Calculated properties

r²SCAN run on InGaZnO4 in the amorphous phase, O atom (bonded to 1 In, 1 Ga and 1 Zn; 3.04 Å from the defect) at an O vacancy holding two H (charge 0; as two H on metals; the missing O was bonded to 1 In, 1 Ga and 1 Zn; nearest metals Ga at 1.9 Å, Zn at 2.3 Å, In at 2.5 Å, Ga at 2.8 Å and Ga at 3.1 Å) (remark: not checked against measurements; a learned potential made the glass; includes a lasting rearrangement of the glass; with the core hole its sign may differ) finished: initial-state O 1s binding energy relative to the average for oxygen in the defect-free film = -0.18 eV, initial-state oxygen 1s core-electron binding energy minus that of the same atom without the defect = -0.17 eV